With DFT (PBEsol), we obtain for tetragonal Rh5PtCe2B2 in I4/mmm, No. 139 (remark: doubtful: the average over energy may be far from the value at the Fermi level itself, and can even change the other way) a density of states within about 0.4 eV of the Fermi level of 2.456 states/eV per atom.
Calculations on La2Zn3MnGe4 in P-4m2 with DFT (PBEsol) yield a density of states within about 0.4 eV of the Fermi level of 0.408 states/eV per atom, a spin polarisation near the Fermi level of -35.90 % and a largest spin moment on one atom of 3.209 μB.